According to PBEsol, the (112̄0) surface of IrCo₂Ni in #187 (film thickness 7.8 Å) has a theoretical energy band gap of 0.00 eV.
At the PET-OMat-S (machine-learned potential) level, CaRhBi in #62 shows a volume per atom of 23.7 Å3/atom.
According to r²SCAN, neutral interstitial Rh in La₆RhSb₂ in #157 (27-atom host supercell) has a DOS within ~0.4 eV of EF of 1.004 states/eV per atom.
According to TASK, C at the Ge position in Ge₃Si₃N₈ in #174 (1 in every 6 substituted) has a strong optical absorption onset E_onset at 10 μm⁻¹ of 5.938 eV, a reflectance (589 nm) of 11.32 %, a refractive index at 589 nm of 2.014, an optical extinction coefficient at a wavelength of 589 nm of 0.000, a refractive index at 193 nm of 2.503 and an optical extinction coefficient at a wavelength of 193 nm of 0.304.